Formula  Symmetry  System  Method  Longest Fe bond length in the first coordination shell [Å]  Mean lateral strain ε_lat [%]
Fe5Ga  C2/m  +0.8% uniaxial strain along [010]  DFT (r2SCAN)  2.956  -0.199